Simulation summary

Q: What does CCSD(T)//ωB97X-D3(BJ) give for gaseous SnF2(NH2) (name: amidodifluorotin) (remark: not checked against measurements)?
A: The vertical ionization energy is 9.47 eV, the vertical electron affinity is 2.66 eV, the adiabatic electron affinity is 3.27 eV and the anion vertical detachment energy is 3.88 eV.

Task: estimate the harmonic transition-state theory on rev-vdW-DF2 result for the elementary step cyclo[CH2CH2CH2CH2CH2CH2CH2CH]* → cyclo[CH2CH2CH2CH2CH2CH2CHCH]* + H* on the Al/Ir-terminated IrAl(110) surface (remark: this method missed its lab check on barriers).
Answer: log10 of the forward rate constant in s⁻¹ (200 °C) 8.3, log10 of the forward rate constant in s⁻¹ (300 °C) 9.2, log10 of the forward rate constant in s⁻¹ (400 °C) 9.8 and log10 of the backward rate constant in s⁻¹ (300 °C, per site at unit coverages) 1.1

Q: What does transition-state theory on optB88-vdW//r²SCAN+rVV10 give for the reaction butanal → C4H7O* + H* (by C-H scission) on clean (001) surface of C54-type TiSi2 (1.57 nm² cell, gas at 10 Pa) (remark: r2SCAN+rVV10 missed its lab check on sticking probabilities; other bonds change too; the adsorbed molecule has a nearly broken bond; the slab has a lower form)?
A: The Arrhenius activation energy of the reaction from the adsorbed state (250 °C) is 0.65 eV and the log10 of the rate constant of the reaction from the adsorbed state in s⁻¹ (250 °C) is 6.1.

Task: estimate the r²SCAN+rVV10 result for the reaction Si-N + NH3 → Si-NH2 + H-N of one molecule with one Si-N bond in Si40O40N18C10H14 model of amorphous SiOCN with 11 at.% hydrogen (at one 1.8 Å bond picked for a low transition state, with the attacked Si bonded to 1 O, 2 N and 1 C, and the leaving N to 3 Si at angles of 111° and 131° to the bond) (remark: not checked against measurements; the glass is a bond-switching model; other bonds change too).
Answer: energy of the molecule beside the bond before it reacts (relative to the free gas and the empty glass) -0.39 eV

Q: What does r²SCAN-D4//ωB97X-D3(BJ) give for the gas-phase dissociative electron attachment e⁻ + triazole → C2H2N3⁻ (SMILES C1=NC=N[N]1) + H (parent molecule: 1,2,4-triazole) (remark: not checked against measurements)?
A: The thermochemical threshold energy at 0 K is 1.29 eV.

Q: What does r2SCAN give for a Ga atom (neighbours O at 1.81, 1.84, 1.86 and 1.94 Å; nearest metal Ga at 3.06 Å; 3.1 Å from the defect) at an O vacancy (charge +1; the missing O was bonded to 2 Ga and 2 Zn; nearest metals Ga at 2.0 Å, Ga at 2.1 Å, Zn at 2.5 Å, Zn at 2.7 Å and Ga at 3.1 Å) in gallium zinc oxide (amorphous, 5 Ga per 1 Zn) (remark: a learned potential made the glass; this form is never the stable one in HSE06)?
A: The net s spin on the atom (in its PAW sphere) is 0.007 electrons, the net p spin on the atom (in its PAW sphere) is 0.003 electrons and the net d spin on the atom (in its PAW sphere) is 0.001 electrons.

Q: What does PW6B95-D3(BJ)//ωB97X-D3(BJ) give for the reactant complex of the gas-phase oxidative addition Rh(acac) + H2O → RhH(acac)(OH) (triplet; acac: acetylacetonate) (remark: not checked against measurements; a ground state's spin is unsure)?
A: The enthalpy at 298 K relative to the separated reactants is -59.5 kJ/mol.

Task: estimate the HSE06 (relaxed in HSE06) result for O interstitial in amorphous InGaZnO4 (cooling rate 270 K/ps) (at a site where it rests at charge 0 as a peroxide ion, with O bonded to In at 2.17 Å, In at 2.23 Å, In at 2.24 Å, and O bonded to Ga at 1.90 Å, In at 2.25 Å) (remark: a learned potential made the glass; not checked against measurements, and a related check on crystals missed; one site in one model; a lower form of another sort isn't counted).
Answer: transition level below conduction band (0/-1) 0.66 eV, transition level below conduction band (-1/-2) 1.53 eV, transition level above valence band (0/-1) 1.81 eV and transition level above valence band (-1/-2) 0.94 eV

Q: What does r2SCAN give for a Zn atom (bonded to 3 O and 1 H; to 4 O without the defect; 1.80 Å from the defect) at interstitial H (charge -1; as H on metal; nearest metals Ga at 1.6 Å, Zn at 1.8 Å, Ga at 2.9 Å, Ga at 3.2 Å and Zn at 3.2 Å) in gallium zinc oxide (amorphous, 2 Ga per 1 Zn) (remark: not checked against measurements; a learned potential made the glass; usually not the lowest form at this charge; includes a lasting rearrangement of the glass; without the cell's charged background, about 0.2 eV higher per unit of positive charge; with the core hole its sign may differ)?
A: The initial-state Zn 1s binding-energy shift (relative to its element's mean in the defect-free film) is 0.78 eV and the initial-state Zn 1s binding-energy shift (relative to the same atom without the defect) is 0.65 eV.

Q: What does ωB97M-V//ωB97X-D3(BJ) give for the gas-phase dissociation AlMe3(NMe3) → AlMe2(NMe3) + CH3 (remark: not checked against measurements)?
A: The bond dissociation energy at 0 K is 3.85 eV.

Q: What does r²SCAN ΔSCF on r²SCAN+rVV10 geometries give for a surface O atom (bonded to H and Zn, and to Zn of the adsorbate; accepting an H bond from O; 0.6 Å above the adsorbate-free surface's top heavy atom) beside the adsorbed product of the step O-ZnEt* + O3 → O-Zn(CH2CH2-OOOH)* (earlier: ZnEt2 binds at O-H and loses Et as C2H6) on hydroxylated wurtzite ZnO(0001) with a bridging OH density of 5.6 × 10¹⁴ cm⁻² (coverage 0.92 per nm²) (remark: its lab check passed, but had no case like this; the slab has an unscreened polarization field; the product may have lower forms)?
A: The final-state (screening) part of the O 1s shift (relative to the substrate's own line) is 1.08 eV.

Task: estimate the DD-PBE0 on HSE06 geometries result for Hf incorporated on the Si sublattice (Hf_Si) in β-silicon nitride (P63/m, #176) (charge -1, spin 1/2, about Cs symmetry, nucleus: Si with 4 N at 1.65 to 1.75 Å, 3.06 Å from the atom with the most spin, mean of 2 alike) (remark: the isotropic part lacks core polarization).
Answer: isotropic ²⁹Si hyperfine coupling a -63.8 MHz and axial ²⁹Si hyperfine coupling b (A∥ = a + 2b) -3.12 MHz

Q: What does rev-vdW-DF2//r²SCAN+rVV10 give for the reaction SiH3CH3(g) → SiH2CH3* + H* (dissociative adsorption) at two neighbouring rebonded atoms at a step's foot (bare Si and bare Si) on clean Si(001)-2×1 with rebonded SB steps (4.73 nm² cell) (remark: not checked against measurements; a structure isn't fully relaxed; its electronic state is in doubt; the steps were kept buckled, though a level form with spins is lower in some methods)?
A: The reaction energy (from the separated reactants to the product) is -2.21 eV.

Task: estimate the r²SCAN-D4/SMD//B3LYP-D4 with no outer waters and a literature proton hydration energy result for the ionization equilibrium [TaF2(OH)4]⁻ ⇌ H⁺ + [TaOF2(OH)3]²⁻ in water (remark: the same calculation in ωB97M-V/SMD missed its lab check; the method's mean absolute error on like measurements is 4.0 log units).
Answer: pKa at 25 °C 11.7

Task: estimate the r2SCAN result for an O atom (bonded to 1 In, 1 Ga and 1 Zn; 3.09 Å from the defect) at an O vacancy holding one H (charge -1; as H on metal; the missing O was bonded to 3 Ga; nearest metals Ga at 1.4 Å, Zn at 2.0 Å, Ga at 2.3 Å, Zn at 3.0 Å and Ga at 3.2 Å) in amorphous In-Ga-Zn-O (In:Ga:Zn = 1:2:1) (remark: such values missed their lab check; a learned potential made the glass; metals trap two of the electrons, and in HSE06 such forms are almost never as stable as charge +1).
Answer: quadrupole coupling C_Q of ¹⁷O 4.47 MHz and field-gradient asymmetry η 0.71

Task: estimate the r²SCAN+rVV10 result for a vacuum-separated HfO2 (100) slab containing 6 cation layers and constructed from the monoclinic structure (space group P21/c) (with 1 × (O replaced by NH) on each face per 27 Å² cell) (remark: not checked against measurements).
Answer: spacing between cation layers 1 and 2 (counted from the surface, mean of both faces) 2.118 Å, spacing between cation layers 2 and 3 (counted from the surface, mean of both faces) 2.771 Å and spacing between cation layers 3 and 4 (counted from the surface, mean of both faces) 2.234 Å

Q: What does rev-vdW-DF2//r²SCAN+rVV10 give for the etch step (*C)3SiF + HF(g) → (*C)2SiF2 + *CH (HF breaking the Si-C back bond) on 4H-SiC(0001) surface with each topmost Si atom terminated by one H atom (0.98 nm² cell) (remark: not checked against measurements; on the hexagonally stacked one of this polytype's two terraces)?
A: The adsorption energy before reaction (negative if bound) is -0.23 eV and the reaction energy (from the separated reactants to the product) is 0.89 eV.

Q: What does one-shot HSE06 on r²SCAN+rVV10 orbitals and geometries give for a free-standing (101) film of 8 cation layers cut from polar orthorhombic (Pca21) ZrO2 (polar axis c, with 3 × (O added as a peroxide) on each face per 37 Å² cell) (remark: not checked against measurements; the k-mesh can miss a band edge)?
A: The electron affinity (from the bulk band edge, polarization's positive face) is 2.22 eV and the electron affinity (from the bulk band edge, polarization's negative face) is 4.17 eV.

Task: estimate the ωB97M-V//PBE0-D3(BJ) in PySCF result for the gas-phase reaction GaCl2(NEt2) → GaCl2(NHEt) + C2H4 (remark: not checked against measurements).
Answer: reaction enthalpy at 298 K 76.2 kJ/mol

Q: What does ωB97M-V/SMD//B3LYP-D4 give for the reaction of SiF(OSiH3)3 with NH3 in water to give HF and Si(NH2)(OSiH3)3 (undissociated molecules at 1 mol/L in pure water, no explicit solvent) (remark: checked against only a few measurements; the continuum hydrates HF too weakly)?
A: The Gibbs energy of reaction at 25 °C is 76.4 kJ/mol and the electronic energy of reaction is 73.9 kJ/mol.

Task: estimate the r²SCAN-D4//ωB97X-D3(BJ) result for the gas-phase dissociative electron attachment e⁻ + SiCl2(OMe2) → SiCl(OMe2)⁻ (as loosely held pieces) + Cl (remark: not checked against measurements).
Answer: thermochemical threshold energy at 0 K 3.49 eV

Q: What does PBE0-D3(BJ)//ωB97X-D3(BJ) give for gas-phase TiCl4(CO) fragmentation yielding TiCl4 and CO (remark: not checked against measurements)?
A: The bond dissociation energy at 0 K is 0.04 eV.

Task: estimate the transition-state theory on rev-vdW-DF2//r²SCAN+rVV10 result for the reaction MoCl5 → MoCl4* + Cl* at a full inhibitor layer of acetic acid (bound by AcOH → C2H3O2* + ½ H2; 5.6 per nm²) on bare TiN(100) (1.78 nm² cell, gas at 10 Pa) (remark: not checked against measurements; a product has no bond to the surface, and might desorb; each molecule is taken to wait as the bound ion; from a constrained structure, not a true saddle; its electronic state is in doubt; the adsorbed precursor is ionized, so this holds only at about one per cell; the product can fall back, so it assumes a further step that takes 1 s; with estimated vibrations).
Answer: log10 of the net rate per site in s⁻¹, ignoring competing reactions (250 °C) -21.1, log10 of the net rate per site in s⁻¹, ignoring competing reactions (400 °C) -19.5 and log10 of the net rate per site in s⁻¹, ignoring competing reactions (550 °C) -18.6

Task: estimate the PBEsol on r²SCAN geometries result for Co migration by the vacancy mechanism in V2N (P-31m) (on V's site, paired with a vacancy of V) (remark: not checked against measurements; a lower path may be missing; activation energies built on it missed their lab check).
Answer: migration barrier (within the (001) plane) 2.76 eV, upper bound on the migration barrier (in all three dimensions) 2.83 eV and top of the highest hop in which the guest moves (above the lowest guest-vacancy pair) 2.32 eV